First-principles data

Ca3Mg3Ge2O2 (space group Fmm2, orthorhombic) was studied in HSE06, where its density of states within about 0.4 eV of the Fermi level equals 0.059 states/eV per atom and its energy of mixing from Ca3GeO and Mg3GeO in the Imma structure equals 27.25 meV/atom.

BaCd3O4 (space group Cmmm, orthorhombic) was studied in LDA+U, where its density of states within about 0.4 eV of the Fermi level equals 0.137 states/eV per atom.

Ti2AlAg (space group P4/mmm, tetragonal) was studied in HSE06, where its density of states within about 0.4 eV of the Fermi level equals 0.846 states/eV per atom, its highest zone-centre vibration of the computed cell equals 304.3 cm⁻¹ and its energy of mixing from TiAl and TiAg in the P4/mmm structure equals 1.638 meV/atom.

Mg4CuAl (space group I422, tetragonal) was studied in r2SCAN, where its density of states within about 0.4 eV of the Fermi level equals 0.350 states/eV per atom and its highest zone-centre vibration of the computed cell equals 322.3 cm⁻¹.

TiNbTa4C6 (space group C2/m, monoclinic) was studied in HSE06, where its density of states within about 0.4 eV of the Fermi level equals 0.252 states/eV per atom, its shear modulus (Hill average) equals 236.7 GPa, its Young's modulus (Hill average) equals 575.0 GPa, its highest zone-centre vibration of the computed cell equals 715.6 cm⁻¹, its energy of mixing from TiTa2C3 and NbTa2C3 in the Immm structure equals -2.719 meV/atom and its Poisson's ratio (Hill average) equals 0.214.

Within r2SCAN+rVV10, WTlOI2Br2 (space group C2/m, monoclinic) is found to have a density of states within about 0.4 eV of the Fermi level of 0.514 states/eV per atom, a highest zone-centre vibration of the computed cell of 415.0 cm⁻¹ and an energy of mixing from WTlOBr4 and WTlOI4 in the C2/m structure of 2.507 meV/atom.

VIr3 (space group Pm-3m) was studied in r2SCAN-L, where its density of states within about 0.4 eV of the Fermi level equals 0.669 states/eV per atom.

Within vdW-DF, Ti2MoWGe4Si4 (space group C222, orthorhombic) is found to have a density of states within about 0.4 eV of the Fermi level of 0.370 states/eV per atom.

Nb2Cu (space group P4/nmm) was studied in PBEsol, where its density of states within about 0.4 eV of the Fermi level equals 0.764 states/eV per atom.

WSn3S6Te2 (space group P3m1, trigonal) was studied in MS0, where its density of states within about 0.4 eV of the Fermi level equals 0.192 states/eV per atom.

VAg3Au (space group Cmcm, orthorhombic) was studied in BEEF-vdW (remark: not the ground state; doubtful), where its density of states within about 0.4 eV of the Fermi level equals 0.794 states/eV per atom and its energy of mixing from VAu4 and VAg4 in the I4/mmm structure equals 17.96 meV/atom.

Within HLE17, Nb3Ge2Sn (space group P3m1, trigonal) is found to have a density of states within about 0.4 eV of the Fermi level of 0.956 states/eV per atom.